1. rhombohedral GdMg3Rh3 (space group R3c): GGA-PBE formation enthalpy -0.34 eV per atom
2. Li4MgN2 (space group R-3m): HSE calculated Eg (direct) 3.22 eV
3. orthorhombic LiMg2OsH5 (space group Cmc21): r²SCAN mass per unit volume 3.98 g/cm^3, energy of cohesion 3.07 eV per atom
4. orthorhombic YbNiAl2 (space group Cmcm): r²SCAN formation enthalpy -0.59 eV per atom
5. monoclinic Fe4Cr2O9 (space group Cm): r2SCAN+U site magnetic moment (max.) 3.89 Bohr magnetons, net magnetization 0.00 T, energy of the lowest non-ferromagnetic order relative to the ferromagnetic state -153.7 meV per magnetic atom
6. monoclinic Na2CaSc2O5 (space group Cm): HSE atomic volume 11.9 A^3/atom
7. triclinic Li2C2O4 (space group P-1), gap: HSE06, wavelength: 589, thickness: 500: an independent-particle absorption spectrum (r2SCAN, shifted to HSE06's gap) constringence 49.8
8. rhombohedral EuCO3 (space group R32): r2SCAN+rVV10 magnetic moment per atom 1.40 μB per atom
9. NaZnBeF5 (space group C2/c): r²SCAN magnetic moment per atom 0.00 μB per atom
10. tetragonal Rb2BaTa2O7 (space group I4/mmm): r²SCAN magnetic moment per atom 0.00 μB per atom
11. orthorhombic TlCu2NbS4 (space group Ama2), gap: HSE06, wavelength: 470, thickness: 500: r2SCAN+rVV10 calculated Kane energy at the minimum direct band gap 0.00 eV
12. Ni3MoTe4 (space group P-43m): r²SCAN magnetic moment per atom 0.21 μB per atom